Pt4W (1 1 0) surface (I4/m, no. 87), 4.4 Å film; PET-MAD-S 1.6 (machine-learned potential); surface energy 2.4 J/m2